Calculated properties

formula; functional; initial-state La-O bond length for the ligand that is lost [Å]; total bond order to the leaving ligand (Wiberg-Mayer analysis); relaxed force constant of the breaking bond [N/m]; total Bader charge of the departing ligand in the reactant complex [e]; De to unrelaxed fragments [kJ/mol]
gas-phase reaction LaCl2(OH) → LaCl2 + OH; PBE0-D3(BJ); 2.085; 1.15; 286; -0.68; 535
gas-phase reaction LaCl2(OMe) → LaCl2 + OMe; PBE0-D3(BJ); 2.075; 1.16; 283; -0.65; 490